Computed values

With DFT-PBEsol, we obtain for adsorbed atomic I on the (0001) surface of Ru in P6$_3$/mmc (unreconstructed, with the A step (close-packed, with a square microfacet), on the vicinal (01-19) surface with terraces 10.5 Å wide on average, between A and B steps in turn, one I per 8.1 Å of step, with I at the step, in an hcp hollow, bonded to 2 Ru of the step's edge and 1 Ru of the terrace) (remark: not checked against measurements; on a coarse k-mesh; may be a saddle) an energy relative to the most stable step site of 0.19 eV.